Calculated properties

Formula  Case  Method  Remark  net Hf deposition per ALD cycle at 400 °C [atoms/nm²]  net Si deposition per ALD cycle at 400 °C [atoms/nm²]
thermal HfSi ALD on Si-terminated HfSi(210) (b < c < a) using a HfBr4/SiH2I2 pulse sequence  doses: 10 Pa for 2 s then 100 Pa for 10 s, with 5 s purges  a mean-field microkinetic model on RPBE//rev-vdW-DF2 (worse than guessing on published processes)  this model missed its lab check; some by-products' volatility is assumed; no growth of HfSi; that may be false, as this functional puts deposition too far uphill  0.00  0.00